According to r2SCAN+rVV10//rev-vdW-DF2, the reaction CH2CHC(C)O* + O* → CHCHC(C)O* + OH* on Mo(321) (remark: not checked against measurements) has an energy change of the surface reaction, each species adsorbed on its own of 0.23 eV.
At the a collision-limit estimate on ωB97M(2)//PBE0-D3(BJ) level, the gas-phase reaction MoF5(OEt) → MoF5 + OEt (remark: not checked against measurements) shows a log10 of an upper bound on the high-pressure rate constant in s⁻¹ at 200 °C of -10.5, a log10 of an upper bound on the high-pressure rate constant in s⁻¹ at 300 °C of -5.1 and a log10 of an upper bound on the high-pressure rate constant in s⁻¹ at 400 °C of -1.4.